{"compound": "Ru3HgC", "space_group": "Pm-3m", "method": "DFT-PBEsol", "N(E) within ~0.2 eV of EF [states/eV per atom]": 1.357}
{"compound": "Cr2PSb", "space_group": "P-6m2", "method": "r2SCAN+rVV10", "remark": "not the ground state", "calculated energy gap [eV]": 0.00}